Crystal, Space group, Case, Theory, Result
Co3PdNi2, Amm2, -, GGA-PBEsol, density of states within about 0.2 eV of the Fermi level 0.908 states/eV per atom; spin polarisation near the Fermi level -69.14 %; largest spin moment on one atom 1.811 μB
Eu3ScPt4, P4/mmm, -, GGA-PBEsol, density of states within about 0.2 eV of the Fermi level 2.853 states/eV per atom; spin polarisation near the Fermi level 88.13 %; shear modulus (Hill average) 33.04 GPa; Young's modulus (Hill average) 89.20 GPa; elastic constant C11 134.7 GPa; elastic constant C12 78.97 GPa
Zr5S4, I4/m, at a pressure of 10 GPa, GGA-PBEsol, density of states within about 0.2 eV of the Fermi level 0.605 states/eV per atom
GeSi6C, R3m, -, MS-PBEl, density of states within about 0.2 eV of the Fermi level 0.034 states/eV per atom